Crystal & Case & Theory & Remark & Result \\
\hline
amorphous In-Ga-Zn-O (In:Ga:Zn = 5:1:3) & O atom (bonded to 2 In, 1 Ga and 1 Zn; 2.97 Å from the defect) at an O vacancy with one H 3.0 Å away (charge -1; as H on metal; the missing O was bonded to 1 Ga and 2 Zn; the metals nearest to the vacant site are Ga at 1.6 Å, Zn at 1.7 Å, Zn at 2.0 Å, Zn at 3.0 Å and Zn at 3.2 Å) & HSE06 on r2SCAN geometries & such values missed their lab check; a learned potential made the glass; it may ionize in a larger cell; metals trap two of the electrons, and in HSE06 such forms are almost never as stable as charge +1 & ¹⁷O NMR quadrupolar coupling parameter C_Q 2.28 MHz \\
Pt(111) clean surface & reaction N2H4 → NH2* + NH2* (dissociative adsorption), 1.07 nm² simulation cell & rev-vdW-DF2//r2SCAN+rVV10 & r2SCAN+rVV10 missed its lab check on barriers; a structure isn't fully relaxed; its electronic state is in doubt & surface reaction barrier from the adsorbed reactant, E_act 0.68 eV; apparent barrier referenced to separated reactants -0.81 eV; activation energy for the back reaction 0.24 eV \\
amorphous indium-gallium oxide (1:2 In:Ga) & O atom (bonded to 2 In and 1 Ga; 2.72 Å from the defect) at an O vacancy holding one H (charge +1; as H on metal; the missing O was bonded to 1 In and 2 Ga; nearest metals Ga at 1.8 Å, Ga at 1.9 Å, In at 2.1 Å, Ga at 3.0 Å and Ga at 3.3 Å) & r²SCAN & not checked against measurements; a learned potential made the glass; without the cell's charged background, about 0.2 eV higher per unit of positive charge; with the core hole its sign may differ & ΔEB(O 1s, initial state) with respect to the pristine-film O average 0.40 eV; initial-state ΔBE(O 1s) vs. the same atom without the defect 0.13 eV \\
Mg monomer at a close-packed step on Ag(100) & - & transition-state theory on RPBE with r2SCAN+rVV10's prefactor & the same calculation in r2SCAN+rVV10 missed its lab check on barriers & per-path rate constant for adatom hopping on the terrace at 25 °C 2e+07 s⁻¹; per-path rate constant for adatom hopping on the terrace at 100 °C 2.4e+08 s⁻¹; per-path rate constant for adatom hopping on the terrace at 250 °C 4.1e+09 s⁻¹; per-path rate constant for adatom hopping on the terrace at 400 °C 2e+10 s⁻¹ \\
low-density amorphous InGaZnO4 (5.53 g/cm³) & O atom (bonded to 2 In and 2 Zn; 3.96 Å from the defect) at two interstitial H from a split H2 (charge 0; as one H on metal and a hydroxyl; the metals nearest to either H are Zn at 1.6 Å, Ga at 2.4 Å, Zn at 2.5 Å, Ga at 2.6 Å and Zn at 2.7 Å) & r²SCAN & such values missed their lab check; a learned potential made the glass & ¹⁷O NMR quadrupolar coupling parameter C_Q 1.59 MHz; quadrupolar asymmetry parameter ηQ 0.77 \\
reaction Sc(Me-amd)2* → Sc(Me-amd)* + Me-amd* on Sc/Si-terminated ScSi(010) (axes c < a < b) & Me-amd: N,N'-dimethylacetamidinate & rev-vdW-DF2 & the saddle has no imaginary mode on a rigid slab; the barrier may be too low, as DFT didn't follow the whole path; the saddle is mainly another motion than the bond's breaking & Sc-N bond length in the transition state (breaking bond) 3.51 Å; net atomic Bader charges summed over the adsorbate in the transition state -1.50 e; ZPVE correction to the forward barrier height -0.03 eV \\
baddeleyite-type HfO2 & Ba_Hf–V_O center, S = 1/2 center of charge -3 and roughly C1 symmetry, on the O site coordinated by 3 Hf at 2.08 Å on average & r2SCAN on HSE06 geometries & - & total spin population on the Ba atoms 0.02 electrons; total spin population on the Hf atoms 0.65 electrons; total spin population on the O atoms 0.33 electrons \\
nitrogen-doped γ-InSe, R3m, with N substituting for 2% of the Se atoms (3.4×10²⁰ /cm³) & no SOC, bulk layered, periodic neutral dopants at the undoped r2SCAN+rVV10 lattice constants, 3m site beside 3 In, lower half of the layer in z & TASK on r2SCAN+rVV10 geometries & not checked against measurements & calculated undoped host band gap 1.510 eV \\
dimerized Si(100) slab (2×1 reconstruction, one terminal H per dimer atom) & band of the Mo-O stretch of O bonded to Mo (one mode per cell) at the reacting site after the step Si-H* + MoOCl4 → Si-MoOCl3* + HCl, slab model with a cell area of 1.2 nm² & r2SCAN+rVV10 & the product may have lower forms & harmonic frequency 1014 cm-1; harmonic wavenumber with deuterium substituted for hydrogen 1014 cm-1 \\
an O vacancy with Mg in place of Hf beside it near the interface of monoclinic HfO2(001) on amorphous SiO2 & 0.7 Å into the monoclinic HfO2 from interface 1 & HISS & one site in one model; a hybrid's energy for a metal is a doubtful reference; not checked against measurements & passivation reaction energy (negative if exothermic) exchanging atoms with hcp Mg and hcp Hf (Fermi level at mid-gap of monoclinic HfO2) 2.80 eV \\
monoclinic Ga2O3 & Ti_Ga–V_Ga center, most stable configuration of each charge state & HSE06 & the spin is unsure; the supercell may bias an open shell's anisotropy; not checked against measurements & thermodynamic transition level ε(+1/0) relative to the valence band maximum at a hydrostatic volumetric strain of -1.5% 0.600 eV; thermodynamic transition level ε(+1/0) relative to the valence band maximum at a hydrostatic volumetric strain of +1.5% 0.725 eV; thermodynamic transition level ε(+1/0) relative to the valence band maximum under -2% biaxial strain in the (001) plane 0.476 eV; thermodynamic transition level ε(+1/0) relative to the valence band maximum under +2% biaxial strain in the (001) plane 0.785 eV; CTL (+1/0) referenced to the valence band edge at -1% strain, uniaxial loading along [100] 0.624 eV; CTL (+1/0) referenced to the valence band edge at +1% strain, uniaxial loading along [100] 0.699 eV \\
gas-phase dissociative ionization e⁻ + VO(OEt)3 → VO(OEt)2⁺ + OEt + 2 e⁻ & - & PBE0-D3(BJ)//ωB97X-D3(BJ) & not checked against measurements; a structure keeps a stray imaginary mode & 0 K thermochemical threshold energy 11.37 eV \\
amorphous indium-gallium oxide (1:1 In:Ga) & O atom (bonded to 2 In and 1 Ga; 3.20 Å from the defect) at an O vacancy (charge +2; the missing O was bonded to 3 In and 1 Ga; nearest metals In at 2.3 Å, Ga at 2.4 Å, In at 2.6 Å, In at 2.8 Å and In at 3.8 Å) & LAK on r2SCAN geometries & such values missed their lab check; a learned potential made the glass & ¹⁷O NMR quadrupolar coupling parameter C_Q 4.39 MHz \\
amorphous indium-gallium oxide (1:5 In:Ga) & O atom (bonded to 2 In and 2 Ga; 3.34 Å from the defect) at an O vacancy holding one H (charge +1; as H on metal; the missing O was bonded to 3 Ga; nearest metals Ga at 1.7 Å, Ga at 2.1 Å, Ga at 2.2 Å, Ga at 3.4 Å and Ga at 3.6 Å) & r²SCAN & such values missed their lab check; a learned potential made the glass; the structure isn't a minimum in HSE06 & ¹⁷O NMR quadrupolar coupling parameter C_Q -2.39 MHz; quadrupolar asymmetry parameter ηQ 0.75 \\
α-cristobalite SiO2(101) slab with 4.9 single Si–OH groups per square nanometer of surface & reaction Ta-O-H* + LaCp3 → Ta-O-La(C5H5)2* + CpH (next cycle's ligand exchange; following O-H* + TaCl5 → O-TaCl4* + HCl and then O-TaCl4* + H2O → O-TaCl3(OH)* + HCl and then O-TaCl3(OH)* + H2O → O-TaCl2(OH)2* + HCl and then O-TaCl2(OH)2* + H2O → O-TaCl(OH)3* + HCl and then O-TaCl(OH)3* + H2O → O-Ta(OH)4* + HCl; the grafted Ta is bonded to one O and one OH of the surface), computational cell spanning 1.63 nm^2 & r2SCAN+rVV10 & - & vibrational zero-point contribution to the energy barrier from the adsorbed state -0.11 eV; ZPE(TS) − ZPE(separated reactants) -0.11 eV; ΔZPE of adsorption prior to reaction 0.00 eV; ZPE correction to the reaction energy from separated reactants to separated products -0.01 eV \\
O vacancy near the interface of ZrO2/SiO2 on the (001) surface of Si & 0.1 Å deep in a-ZrO2, measured from interface 3, the 2nd SiO2/ZrO2 interface, coordinated by 1 Si and 2 Zr & r²SCAN & one site in one model; shallow levels aren't counted & thermodynamically stable charge state across the entire band gap of Si 0.00 e \\